Simulation summary

RPBE//rev-vdW-DF2 predicts that atomic Ru adlayer on Al/Ru-terminated RuAl(110) (slab area 1.01 × 10⁻¹⁴ cm² per cell) (remark: not checked against measurements; lies above a mixture of thinner and denser layers in rev-vdW-DF2) has an E_f per adsorbate at 3.9 nm⁻² (average, referenced to bulk Ru) of 0.95 eV, an E_f per adsorbate at 9.9 nm⁻² (average, referenced to bulk Ru) of 0.65 eV, an E_f per adsorbate at 11.8 nm⁻² (average, referenced to bulk Ru) of 0.56 eV and an E_f per adsorbate at 13.8 nm⁻² (average, referenced to bulk Ru) of 0.49 eV.
rev-vdW-DF2 predicts that CH3O/η2-CuAl(001) (Al/Cu-terminated, b < c < a setting) (slab area 1.23 × 10⁻¹⁴ cm² per cell) (remark: not checked against measurements; the surface itself rearranges; may be far too high, as forms that rebuild the surface were set aside) has a mean formation energy per adsorbate at 8.9 per nm², referenced to CH4(g), H2O(g) and H2(g) of -0.12 eV and a mean formation energy per adsorbate at 9.7 per nm², referenced to CH4(g), H2O(g) and H2(g) of 0.05 eV.
r2SCAN+rVV10//rev-vdW-DF2 predicts that P adlayer on the Al-terminated NiAl(100) surface (slab area 1.0 × 10⁻¹⁴ cm² per cell) (remark: not checked against measurements; lies above a mixture of thinner and denser layers in rev-vdW-DF2) has a mean reaction energy per adsorbate for forming the adlayer from PH3(g) and H2(g), at 7.0 nm⁻² of -1.21 eV and a mean reaction energy per adsorbate for forming the adlayer from PH3(g) and H2(g), at 8.0 nm⁻² of -1.04 eV.
RPBE//rev-vdW-DF2 gives Me-amd* on Al-terminated Ni2Al3(10-11) (1.93 nm² cell, Me-amd: N,N'-dimethylacetamidinate) (remark: not checked against measurements; a forced packing, past saturation) a mean formation energy per adsorbate at 4.1 per nm², referenced to CH4(g), NH3(g) and H2(g) of 5.52 eV.
optB88-vdW//rev-vdW-DF2 predicts that SiF adlayer on the Ir(100) surface (slab area 1.19 × 10⁻¹⁴ cm² per cell) (remark: a forced packing, past saturation) has a mean formation energy per adsorbate at 13.4 per nm², referenced to HF(g), SiH4(g) and H2(g) of -2.79 eV.
r2SCAN+rVV10//rev-vdW-DF2 predicts that an adlayer of Cp on Al/Cu-terminated θ-CuAl2(101) (slab area 1.88 × 10⁻¹⁴ cm² per cell) (remark: not checked against measurements; the surface itself rearranges) has a mean reaction energy per adsorbate for forming the adlayer from CH4(g) and H2(g), at 3.7 nm⁻² of 6.11 eV.